Relaxed structures from a DFT study of the N vacancy at the perfect screw dislocation in BN (F-43m)

They can include metastable forms and reference structures, such as a clean host or a free molecule. Learned potentials proposed many of the starting structures, and made any amorphous part.

The defect in the dipole's cell (B288N287, charge -1), relaxed in r2SCAN:
575
Lattice="13.5706 -12.5353 1.2763 13.1723 12.5353 -1.2763 0 0 10.2107" pbc="T T T"
N 7.886 5.997 -0.603
B 9.376 6.505 -0.476
N 9.377 8.054 -0.452
N 10.88 3.888 -0.353
N 16.788 6.026 -0.359
B 18.268 6.551 -0.435
N 15.321 3.928 -0.277
B 12.357 4.42 -0.311
B 16.795 4.461 -0.331
N 12.349 5.984 -0.333
B 13.824 6.519 -0.309
N 13.816 8.083 -0.282
B 10.854 8.581 -0.334
B 15.285 8.62 -0.276
N 13.875 1.822 -0.16
B 15.338 2.361 -0.194
N 10.85 10.134 -0.245
N 15.265 10.188 -0.195
B 12.302 10.678 -0.162
B 9.505 0.195 0.008
B 25.068 0.228 0.04
B 2.737 0.285 0.028
B 13.915 0.252 -0.023
N 8.15 -0.384 0.244
B 7.046 0.39 0.245
N 2.704 1.853 0.171
N 11.044 -2.4 0.25
B 4.156 2.401 0.253
N 4.158 3.955 0.341
B 19.953 -3.895 0.51
N 19.952 -2.331 0.457
B 8.082 -1.858 0.48
N 7.128 1.867 0.507
B 21.996 2.313 0.504
N 22.012 3.889 0.522
B 5.637 4.481 0.458
B 7.132 6.543 0.603
B 6.575 -3.901 0.765
N 6.571 -2.335 0.814
B 21.442 -1.844 0.789
N 20.53 1.821 0.775
B 8.65 2.335 0.793
N 8.641 3.897 0.764
B 19.016 4.471 0.813
N 10.123 5.975 0.846
N 19.014 6.029 0.792
N 5.089 -4.419 0.864
N 17.537 3.947 0.93
B 10.131 4.415 0.866
B 11.604 6.502 0.922
B 16.043 6.54 0.941
B 17.549 2.381 1.022
N 13.104 3.905 0.997
B 14.577 4.441 0.991
N 14.568 6.007 0.966
N 11.6 8.061 0.952
N 16.034 8.107 0.966
B 13.068 8.598 1.007
B 3.55 -1.807 1.086
N 11.66 1.799 1.077
N 16.081 1.846 1.101
B 13.123 2.338 1.077
N 13.054 10.162 1.089
B 14.507 10.705 1.126
N 19.038 -0.26 1.24
B 16.111 0.276 1.243
N 10.287 -0.318 1.34
N 14.662 -0.265 1.29
N 25.843 -0.29 1.257
N 3.495 -0.233 1.257
B 11.716 0.225 1.262
B 22.88 0.195 1.325
B 0.54 0.255 1.3
B 4.919 0.325 1.335
B 14.703 -1.832 1.425
B 20.485 0.288 1.395
N 11.853 -10.74 1.484
B 13.312 -10.197 1.48
B 13.262 -3.938 1.547
N 13.246 -2.375 1.465
N 17.673 -2.341 1.535
B 10.296 -1.879 1.524
N 4.904 1.882 1.527
N 13.297 -8.631 1.558
B 14.765 -8.091 1.562
N 14.76 -6.529 1.586
B 11.795 -6.037 1.634
B 16.234 -5.99 1.609
N 11.793 -4.476 1.604
N 16.226 -4.432 1.583
B 17.703 -3.896 1.623
B 19.133 -1.791 1.553
N 22.789 1.756 1.612
B 10.32 -8.13 1.694
N 10.318 -6.565 1.711
N 8.835 -2.417 1.701
B 6.365 2.414 1.709
N 19.212 -6.504 1.755
B 8.827 -3.95 1.774
N 6.388 3.949 1.783
B 7.33 -6.001 1.95
N 20.703 -4.438 1.869
B 21.255 4.44 1.879
N 7.885 6 1.948
N 7.33 -4.442 1.957
B 22.193 -3.93 2.046
N 19.762 3.957 2.035
B 7.885 4.445 1.952
N 22.197 -2.38 2.106
B 19.774 2.408 2.106
B 9.375 6.511 2.073
B 18.268 6.552 2.118
N 9.375 8.063 2.095
B 4.338 -3.898 2.2
N 9.427 1.781 2.227
N 10.879 3.889 2.199
B 12.357 4.421 2.242
B 16.795 4.462 2.219
N 12.349 5.985 2.219
N 16.788 6.027 2.193
B 13.823 6.52 2.243
B 10.851 8.585 2.217
N 4.317 -2.325 2.282
B 23.665 -1.87 2.308
B 5.785 -1.794 2.25
N 18.293 1.866 2.287
B 10.897 2.318 2.279
N 15.321 3.929 2.275
N 13.815 8.084 2.271
B 15.284 8.621 2.277
N 10.848 10.138 2.306
N 13.875 1.822 2.393
B 15.338 2.361 2.356
N 15.264 10.189 2.357
B 12.299 10.68 2.39
N 1.297 -0.262 2.535
N 23.658 -0.323 2.496
N 5.694 -0.203 2.536
B 13.915 0.253 2.53
B 18.302 0.283 2.478
N 12.471 -0.29 2.579
N 16.847 -0.242 2.555
B 9.505 0.196 2.561
B 25.083 0.226 2.577
B 2.737 0.285 2.581
N 14.07 -10.712 2.714
B 15.524 -10.167 2.747
N 15.453 -2.352 2.743
B 12.499 -1.857 2.719
B 16.912 -1.807 2.732
N 2.705 1.853 2.724
B 11.086 -10.228 2.834
N 15.514 -8.604 2.828
N 14.007 -4.453 2.835
B 15.478 -3.914 2.826
N 11.044 -2.399 2.803
N 8.15 -0.383 2.796
B 7.046 0.39 2.798
B 4.156 2.401 2.806
N 11.072 -8.654 2.912
B 12.546 -8.118 2.867
B 16.983 -8.062 2.881
N 12.541 -6.553 2.889
N 16.982 -6.505 2.908
B 14.015 -6.015 2.862
B 11.048 -3.956 2.891
N 4.158 3.955 2.893
B 9.572 -6.034 3.033
B 18.464 -5.973 2.983
N 9.573 -4.483 3.007
N 18.458 -4.418 2.959
N 19.944 -2.332 2.999
B 8.082 -1.857 3.033
B 5.637 4.482 3.01
B 19.948 -3.88 3.059
B 20.51 0.397 3.106
N 7.128 1.868 3.06
B 21.999 2.351 3.075
N 22.02 3.911 3.072
N 8.085 -6.535 3.159
B 7.132 6.545 3.155
B 6.575 -3.9 3.318
N 20.524 1.929 3.325
B 8.649 2.335 3.345
N 8.64 3.897 3.316
N 19.015 6.03 3.347
N 5.089 -4.419 3.417
N 6.571 -2.334 3.367
B 21.469 -1.811 3.361
B 10.13 4.416 3.417
B 19.018 4.471 3.365
N 10.123 5.977 3.397
N 13.104 3.906 3.549
N 17.538 3.948 3.48
B 14.577 4.441 3.543
N 14.568 6.007 3.518
B 11.603 6.504 3.474
B 16.043 6.541 3.493
N 11.598 8.062 3.505
N 16.034 8.107 3.519
B 3.549 -1.807 3.639
N 11.66 1.799 3.63
B 13.123 2.338 3.629
B 17.551 2.383 3.56
B 13.066 8.599 3.56
N 13.053 10.162 3.643
N 21.556 -0.397 3.668
N 16.083 1.848 3.651
B 14.506 10.705 3.679
N 14.664 -0.264 3.845
N 25.844 -0.29 3.809
N 3.494 -0.233 3.81
N 19.055 -0.207 3.778
B 11.716 0.225 3.816
B 16.113 0.278 3.792
N 10.288 -0.317 3.893
B 22.848 0.189 3.89
B 0.539 0.255 3.853
B 4.919 0.325 3.888
N 11.855 -10.74 4.035
B 13.312 -10.196 4.033
N 13.247 -2.374 4.018
B 14.705 -1.83 3.978
N 13.298 -8.63 4.111
B 14.766 -8.089 4.114
N 14.761 -6.527 4.139
N 16.229 -4.427 4.136
B 13.263 -3.937 4.1
N 17.682 -2.326 4.085
B 10.297 -1.878 4.077
B 19.148 -1.745 4.074
N 4.904 1.881 4.079
B 10.324 -8.12 4.247
B 11.797 -6.033 4.187
B 16.236 -5.987 4.161
N 11.794 -4.474 4.157
B 17.709 -3.887 4.173
N 22.797 1.787 4.18
N 10.322 -6.559 4.263
N 19.212 -6.504 4.308
B 8.828 -3.949 4.327
N 8.835 -2.417 4.254
B 6.365 2.414 4.261
N 6.387 3.949 4.335
N 20.705 -4.44 4.423
B 21.255 4.443 4.434
B 7.33 -5.999 4.503
N 7.33 -4.441 4.51
B 7.885 4.445 4.504
N 7.886 5.997 4.501
B 22.203 -3.941 4.611
B 19.774 2.391 4.639
N 19.764 3.951 4.597
B 9.377 6.506 4.63
N 22.222 -2.424 4.692
N 16.788 6.026 4.746
B 18.268 6.552 4.671
N 9.379 8.05 4.657
B 4.337 -3.898 4.753
N 4.316 -2.325 4.835
B 5.785 -1.793 4.803
N 9.427 1.781 4.78
N 18.291 1.875 4.837
B 10.897 2.319 4.832
N 10.879 3.889 4.752
N 15.322 3.929 4.828
B 12.357 4.421 4.794
B 16.795 4.462 4.77
N 12.348 5.985 4.772
B 13.823 6.52 4.796
N 13.814 8.084 4.824
B 10.853 8.581 4.773
B 15.284 8.62 4.83
B 23.669 -1.877 4.871
N 13.876 1.823 4.945
B 15.338 2.362 4.906
N 10.852 10.134 4.867
N 15.263 10.188 4.911
B 12.3 10.679 4.947
B 18.321 0.318 4.986
N 1.296 -0.262 5.089
N 12.472 -0.29 5.133
N 23.674 -0.32 5.072
N 5.694 -0.203 5.089
N 16.868 -0.235 5.109
B 9.505 0.196 5.114
B 25.086 0.225 5.135
B 2.736 0.285 5.134
B 13.917 0.253 5.083
N 14.071 -10.711 5.266
B 15.524 -10.167 5.3
N 15.46 -2.347 5.296
B 12.5 -1.856 5.272
B 16.923 -1.8 5.28
N 8.15 -0.383 5.349
N 2.705 1.853 5.277
B 11.085 -10.219 5.392
N 15.514 -8.603 5.38
B 12.548 -8.114 5.42
B 16.983 -8.062 5.433
N 12.544 -6.55 5.441
B 14.017 -6.013 5.415
N 14.01 -4.451 5.387
B 11.049 -3.955 5.444
B 15.481 -3.91 5.378
N 11.045 -2.399 5.356
B 7.046 0.39 5.35
B 4.156 2.401 5.358
N 4.158 3.955 5.446
N 11.078 -8.646 5.465
N 16.982 -6.504 5.461
B 18.464 -5.973 5.534
N 18.46 -4.416 5.511
B 9.573 -6.032 5.586
N 9.574 -4.482 5.561
B 19.95 -3.886 5.61
N 19.957 -2.337 5.566
B 8.082 -1.857 5.586
N 7.128 1.867 5.612
B 22.02 2.325 5.594
N 22.012 3.897 5.624
B 5.637 4.481 5.563
N 8.084 -6.534 5.713
B 7.132 6.541 5.708
B 6.575 -3.9 5.871
N 6.571 -2.334 5.92
B 21.453 -1.852 5.901
N 20.51 1.862 5.867
B 8.649 2.335 5.898
N 8.641 3.896 5.869
B 19.018 4.468 5.916
N 19.015 6.027 5.901
N 5.089 -4.419 5.97
N 17.538 3.948 6.034
B 10.131 4.414 5.971
N 10.124 5.973 5.953
B 11.604 6.502 6.029
B 16.044 6.54 6.046
B 20.42 0.387 6.103
B 17.547 2.387 6.113
N 13.105 3.905 6.102
B 14.578 4.441 6.095
N 14.568 6.006 6.071
N 11.599 8.06 6.061
N 16.034 8.106 6.071
B 13.067 8.598 6.114
B 3.548 -1.807 6.192
N 21.523 -0.384 6.173
N 11.661 1.799 6.183
N 16.084 1.848 6.204
B 13.124 2.338 6.182
N 13.052 10.162 6.199
B 14.506 10.705 6.233
B 16.12 0.281 6.342
N 10.288 -0.318 6.446
N 14.67 -0.263 6.397
N 25.846 -0.29 6.368
N 3.493 -0.234 6.363
N 19.07 -0.211 6.368
B 11.717 0.225 6.368
B 22.871 0.193 6.401
B 0.539 0.255 6.409
B 4.918 0.325 6.441
B 14.708 -1.829 6.53
N 11.861 -10.736 6.589
B 13.314 -10.195 6.586
N 13.25 -2.373 6.571
N 17.69 -2.326 6.641
B 10.297 -1.878 6.63
N 4.904 1.881 6.632
N 13.3 -8.628 6.664
B 14.767 -8.089 6.667
N 14.763 -6.526 6.692
B 11.798 -6.034 6.739
B 16.237 -5.987 6.714
N 11.794 -4.474 6.709
N 16.231 -4.426 6.688
B 13.264 -3.936 6.652
B 17.71 -3.89 6.726
B 19.159 -1.783 6.657
N 22.799 1.78 6.72
B 10.324 -8.124 6.798
N 10.32 -6.561 6.816
N 8.835 -2.417 6.807
B 6.364 2.413 6.814
N 19.212 -6.505 6.861
B 8.827 -3.95 6.88
N 6.387 3.948 6.888
N 20.706 -4.444 6.979
B 21.257 4.434 6.984
B 7.33 -6.001 7.056
N 7.33 -4.442 7.064
N 19.764 3.941 7.149
B 7.885 4.443 7.058
N 7.886 5.996 7.055
B 22.201 -3.945 7.166
N 22.212 -2.417 7.248
B 19.748 2.397 7.215
B 9.377 6.504 7.183
B 18.269 6.549 7.224
N 9.378 8.052 7.211
B 4.338 -3.899 7.306
N 9.427 1.781 7.333
N 10.88 3.888 7.305
B 12.357 4.42 7.347
B 16.795 4.46 7.326
N 12.349 5.983 7.325
N 16.788 6.024 7.299
B 13.824 6.519 7.349
B 10.852 8.58 7.327
N 4.317 -2.326 7.388
B 23.665 -1.877 7.424
B 5.785 -1.794 7.356
N 18.285 1.872 7.397
B 10.897 2.318 7.385
N 15.322 3.928 7.381
N 13.816 8.083 7.377
B 15.285 8.62 7.382
N 10.845 10.137 7.422
N 13.877 1.822 7.498
B 15.339 2.361 7.461
N 15.265 10.188 7.463
B 12.297 10.679 7.501
N 1.294 -0.262 7.644
N 23.654 -0.32 7.623
N 5.694 -0.204 7.641
B 13.918 0.253 7.635
B 18.302 0.315 7.578
N 12.473 -0.29 7.685
N 16.868 -0.238 7.666
B 9.505 0.195 7.667
B 25.077 0.225 7.688
B 2.735 0.285 7.688
N 14.072 -10.711 7.82
N 15.462 -2.348 7.849
B 12.501 -1.856 7.824
B 16.924 -1.805 7.838
N 2.704 1.852 7.83
B 11.089 -10.22 7.94
B 15.524 -10.167 7.853
N 15.515 -8.603 7.933
N 14.01 -4.451 7.94
B 15.482 -3.911 7.931
N 11.045 -2.399 7.909
N 8.15 -0.384 7.902
B 7.046 0.389 7.903
B 4.156 2.4 7.911
N 11.076 -8.648 8.017
B 12.548 -8.115 7.972
B 16.983 -8.062 7.986
N 12.544 -6.55 7.994
N 16.982 -6.505 8.013
B 14.017 -6.013 7.967
B 11.049 -3.956 7.997
N 4.158 3.955 7.999
B 9.572 -6.035 8.138
B 18.464 -5.975 8.088
N 9.573 -4.484 8.113
N 18.46 -4.418 8.065
N 19.95 -2.339 8.121
B 8.082 -1.858 8.138
B 22.018 2.322 8.148
B 5.637 4.48 8.115
B 19.949 -3.893 8.165
N 7.128 1.867 8.165
N 22.012 3.891 8.176
N 8.083 -6.541 8.265
B 7.132 6.539 8.261
B 6.575 -3.901 8.424
N 20.507 1.855 8.422
N 8.641 3.896 8.422
N 5.089 -4.421 8.523
N 6.571 -2.335 8.473
B 21.45 -1.854 8.466
B 8.65 2.334 8.451
B 10.131 4.414 8.524
B 19.018 4.462 8.476
N 10.124 5.973 8.505
N 19.016 6.023 8.453
N 17.538 3.945 8.59
B 14.577 4.44 8.649
N 14.568 6.006 8.624
B 11.604 6.501 8.581
B 16.044 6.54 8.599
N 11.6 8.059 8.611
N 16.034 8.106 8.624
B 3.549 -1.807 8.744
B 20.411 0.389 8.727
N 11.661 1.799 8.735
B 13.124 2.338 8.735
B 17.546 2.383 8.681
N 13.105 3.905 8.655
B 13.068 8.597 8.666
N 13.054 10.161 8.749
N 21.514 -0.39 8.77
N 16.084 1.846 8.76
B 14.507 10.704 8.784
N 14.668 -0.264 8.949
N 25.83 -0.291 8.924
N 3.494 -0.234 8.915
N 19.063 -0.213 8.927
B 11.717 0.225 8.92
B 16.118 0.278 8.903
N 10.287 -0.318 8.998
B 22.857 0.198 8.962
B 0.534 0.255 8.964
B 4.919 0.325 8.994
N 11.858 -10.737 9.141
B 13.313 -10.196 9.138
N 13.248 -2.374 9.123
B 14.706 -1.831 9.083
N 13.299 -8.629 9.216
B 14.767 -8.089 9.22
N 14.762 -6.527 9.245
N 16.23 -4.428 9.241
B 13.263 -3.937 9.205
N 17.687 -2.328 9.197
B 10.296 -1.879 9.182
B 19.156 -1.785 9.221
N 4.904 1.881 9.185
B 11.796 -6.035 9.292
B 16.237 -5.988 9.267
N 11.793 -4.475 9.262
B 17.709 -3.893 9.281
N 22.799 1.775 9.268
B 10.323 -8.127 9.351
N 10.319 -6.564 9.369
N 19.212 -6.506 9.414
B 8.827 -3.951 9.432
N 8.834 -2.418 9.359
B 6.365 2.414 9.367
N 6.387 3.948 9.441
N 20.705 -4.444 9.532
B 21.254 4.429 9.542
B 7.33 -6.005 9.609
N 7.33 -4.444 9.616
B 7.885 4.443 9.611
B 22.199 -3.95 9.721
N 19.766 3.933 9.706
N 22.202 -2.409 9.803
B 19.757 2.371 9.798
B 4.338 -3.899 9.858
N 4.317 -2.326 9.94
B 5.785 -1.794 9.908
N 9.427 1.781 9.885
B 10.897 2.318 9.937
B 23.659 -1.88 9.981
N 18.289 1.862 9.958
N 1.296 -0.262 10.194
N 12.471 -0.29 10.237
N 23.61 -0.32 10.195
N 5.694 -0.203 10.194
N 16.86 -0.242 10.219
B 18.316 0.288 10.158
N 14.069 -10.712 10.373
B 15.524 -10.167 10.405
N 15.456 -2.351 10.401
B 12.499 -1.857 10.376
B 16.916 -1.808 10.393
B 11.085 -10.221 10.491
N 15.514 -8.604 10.486
B 12.547 -8.116 10.525
B 16.983 -8.063 10.539
N 12.542 -6.552 10.547
B 14.015 -6.015 10.52
N 14.008 -4.453 10.492
B 11.048 -3.957 10.549
B 15.478 -3.914 10.484
N 11.075 -8.65 10.569
N 16.982 -6.506 10.566
B 18.464 -5.976 10.641
N 18.46 -4.418 10.618
B 9.571 -6.037 10.691
N 9.572 -4.485 10.666
N 8.083 -6.543 10.818
